GGA-PBEsol run on cementite (Fe3C) finished: average DOS within approximately ±0.4 eV of the Fermi level = 0.986 states/eV per atom, degree of spin polarisation around EF = -0.61 %, largest atomic spin magnetic moment = 1.787 μ_B
r²SCAN run on Cd3Hg3S2Se4 in P1 finished: mean interatomic distance between mercury and its 4 nearest neighbouring atoms = 2.651 Å
rev-vdW-DF2 run on MoCo2Al intermetallic in P4/mmm, (110) facet, film thickness 9.5 Å finished: average DOS within approximately ±0.2 eV of the Fermi level = 0.918 states/eV per atom
HISS run on Ca4IrCu intermetallic in C2/c, (001) facet, film thickness 8.0 Å finished: average DOS within approximately ±0.2 eV of the Fermi level = 0.558 states/eV per atom
AM05 run on barium niobium tin oxide Ba2NbSnO6 in Fm-3m finished: average DOS within approximately ±0.4 eV of the Fermi level = 0.189 states/eV per atom
r²SCAN run on MgLa2Cu2 in P4/mbm finished: formation energy per atom = -0.19 eV/atom
r²SCAN+D4 run on (110)-oriented ZnSiSb2 surface in I-42d, film thickness 12.8 Å finished: conduction band minimum below the vacuum level = 4.54 eV
r²SCAN run on Cd5ZnS2Se4 in P31m, neutral antisite S on the Cd sublattice (next to 1 S and 3 Se), 36-site supercell finished: total spin magnetic moment of the cell = 1.999 μ_B, largest atomic spin magnetic moment = 0.603 μ_B
LDA run on YCuBi2 intermetallic in P4/nmm, (101) facet, film thickness 8.1 Å finished: calculated E_gap = 0.00 eV
r²SCAN run on zirconium palladium telluride Zr6PdTe2 in P-62m, (10-10) facet, film thickness 13.3 Å finished: mean nearest-neighbor separation = 2.845 Å, film thickness (nucleus to nucleus) = 11.55 Å, closest atom–atom distance = 2.634 Å
HSEsol run on rubidium aluminum sulfide RbAlS2 in C2, neutral S self-interstitial, 32-site supercell finished: calculated widest band gap in the vicinity of the Fermi level = 4.164 eV, calculated energy of the lowest unoccupied state relative to the highest occupied state = 4.164 eV
LDA run on BaYPt2 in P4/mmm, (110) surface, 5.0 Å film finished: WF = 2.84 eV
r²SCAN run on Ca2PdPtIn12 intermetallic in I4/mmm (remark: doubtful: the k-mesh, or the interpolation on it, may be too coarse) finished: a-axis length = 6.537 Å, lattice parameter c = 19.02 Å
HISS run on NbPdGa intermetallic in I4mm, (110) facet, film thickness 8.2 Å finished: average DOS within approximately ±0.2 eV of the Fermi level = 0.511 states/eV per atom
vdW-DF-cx run on Sr2IrAuIn4 in Amm2, neutral In vacancy (12-fold site), 32-atom cell, from the pure elements (remark: doubtful: it includes the strain energy of another functional's geometry) finished: E_form = 1.91 eV
HISS run on MnAuCu6 in P-6m2 (remark: not the ground state) finished: average DOS within approximately ±0.4 eV of the Fermi level = 0.244 states/eV per atom, degree of spin polarisation around EF = 1.21 %, largest atomic spin magnetic moment = 4.519 μ_B